First-principles data

We ran GGA-PBEsol on an ordered Hg0.5Zn0.5Se0.5Te0.5(11-20) slab [P3m1] (8.6 Å thick film) and found that its computed smallest direct gap is 1.146 eV.